2H-molybdenum disulfide (space group P63/mmc, no. 194), N-Ti pair (NS–TiMo), 2H polytype, at the measured lattice, charge -1, atom: Ti with 1 N at 1.97 Å and 5 S at 2.43 to 2.49 Å, part of the defect by r²SCAN → ground-state partial charge on titanium from Bader analysis 1.68 e